First-principles data

According to DFT-r2SCAN, the (112) surface of Sc3CoC4 (space group Immm) has a workfunction of 3.30 eV.
At the DFT-r2SCAN level, Ca$_{2}$Ir$_{2}$Si (space group C2/c, #15) shows a compression modulus of 106 GPa.
At the r2SCAN+U level, V3BO6 (space group Pnma) shows a shear modulus of 102 GPa and a modulus of elasticity of 262 GPa.
According to r2SCAN+rVV10, In$_{2}$AlP$_{3}$ (space group Cc, #9) has a shear modulus of 39 GPa and a modulus of elasticity of 100 GPa.
According to DFT-r2SCAN, Ca$_{2}$Pt$_{2}$Sb (space group Immm, #71) has a shear modulus of 38 GPa and a modulus of elasticity of 100 GPa.
According to r2SCAN+DMFT at 600 K with a fixed double counting, Fe$_{5}$Ga$_{2}$Si (space group I4/mmm, #139) (double counting: fixed, kelvin: 600) has a share of the density of states projected onto magnetic ions at the poorer gap edge in dynamical mean-field theory (0 if there is no gap or a wide band sets it) of 0.00 %.
At the RPBE level, a Pt$_{5}$Ge$_{2}$(010) slab (space group C2/c, #15) (slab: large) shows a hydrogen adsorption energy calculated with the RPBE functional of -0.34 eV, a sulfur adsorption energy calculated with the RPBE functional of -0.977 eV and a ΔE_H* − ΔE_S* (RPBE) of 0.64 eV.
According to DFT-r2SCAN, In$_{5}$As$_{3}$Se$_{3}$ (space group Pmm2, #25) has a shear modulus of 17 GPa and a modulus of elasticity of 44 GPa.
According to PBEsol against the same mixture relaxed again, Heusler LaCu$_{2}$In (compare: mixture) has a formation energy with respect to competing phases (PBEsol) of 52 meV/atom.
According to DFT-r2SCAN, In$_{2}$SnS$_{4}$ (space group C2/m, #12) has a volume per atom of 24.4 Å^3/atom.
At the the study of adsorption in HSE06 (starting from r2SCAN's structures) level, a Ni$_{5}$B$_{3}$(102) slab (space group I4/mcm, #140) shows a ΔE_Cl* (HSE06) of -1.26 eV.
At the DFT-r2SCAN level, Sc5AsTe5 (space group C2/m) shows a shear modulus of 39 GPa and a modulus of elasticity of 95 GPa.